DFT results

| Crystal | Theory | Result |
|---|---|---|
| SiCl2 insertion into H3Si-Cl | CCSD(T) (Psi4, basis: cc-pV(T+d)Z) | insertion barrier relative to separated reactants 57.76 kJ mol⁻¹ |
| Cu Σ5(310) grain boundary (structure 2) with C at interstitial site 2 and S substituted at the tight site | PET-MAD (a learned potential) | per-defect segregation energy -0.46 eV; grain-boundary energy γ_GB 0.55 J m-2; GB expansion e_GB 1.38 angstrom |
| B-doped a-Ni0.50Si0.50/Si contact (sample 3, dopant on Si site 1 in plane 2, with 4 Si neighbors) | HSE06 with spin–orbit coupling | E_seg relative to the bulk -0.35 eV; electron SBH shift 0.413 eV |
| O2 on Pd(111), with oxygen at 3/8 ML, away from the pair | BEEF-vdW (Quantum ESPRESSO, free layers: 2, k points: 12, layers: 4) | energy barrier for O2 dissociation 0.75 eV; dissociative ΔE_ads of O2 -0.07 eV; Φ before O2 adsorption 6.31 eV |